DFT-PBEsol run on Sc2PN (space group P4/mmm) finished: volume = 14.8 Å³/atom
MS2 run on NaAgC2 (space group P4/mmm, No. 123) finished: calculated band gap Eg = 1.20 eV
AM05 run on HfV2O6(110) (space group C2/m, No. 12), 12.9 Å thin film finished: IP = 4.31 eV
rVV10 run on NbW3S6Se2 (space group P3m1), P substituting for Se (site 2 of 2), 1 in 8 finished: near-Fermi-level density of states (DOS, window half-width ≈ 0.4 eV) = 0.314 states/eV per atom
hybrid DFT (HSE06) run on PtAs (space group P-3m1), Ni substituting for Pt, 1 in 18 (remark: doubtful: it includes the strain energy of another functional's geometry) finished: ΔE_sub = 0.82 eV
hybrid DFT (HSE06) run on Hg2SeTe(100) (space group Pmn2_1, No. 31), 6.7 Å thin film finished: IP = 5.55 eV
r2SCAN+D4 run on Cu5Al2Si(100) (space group I4/mmm, No. 139), 7.5 Å thin film (remark: doubtful: the cells may differ in a second way, such as a distortion that only some of them made, so their differences needn't come from the stated change) finished: E_vac − EF = 4.34 eV
DFT (r2SCAN) run on In6HgTe4(110) (space group P-1, No. 2), 12.1 Å thin film finished: average nearest-neighbour interatomic distance = 2.964 angstrom, slab thickness between the outermost nuclei = 11.46 angstrom, shortest nearest-neighbor distance = 2.857 angstrom
DFT (r2SCAN) run on BaMgPt2In (space group I-4m2, No. 119), nickel replacing platinum, x_Ni = 10% finished: a = 4.424 angstrom, c = 11.88 angstrom, ⟨dNN⟩ (dopant site, 5-fold coordination) = 2.679 angstrom, lattice volume change on a per-atom basis = -0.724 %
PBEsol+DMFT run on VCrFeSi (space group F-43m, No. 216), neutral silicon on the chromium site, 32-atom supercell finished: largest lasting magnetic moment of any d shell in the paramagnetic regime = 0.338 μB, largest instantaneous d-shell magnetic moment = 1.865 μB
DFT (LDA) run on ZnInAlTe4 (space group I-4, No. 82), mercury replacing indium, 1 of 5 replaced finished: calculated largest energy gap near the Fermi level = 0.947 eV, calculated electronic gap between occupied and empty levels = 0.000 eV
r2SCAN+SOC run on Sr2Pt3Zn6(10-10) (space group P-62m, No. 189), 20.0 Å thin film (remark: doubtful: it includes the strain energy of another functional's geometry) finished: γ_surf = 0.95 J/m^2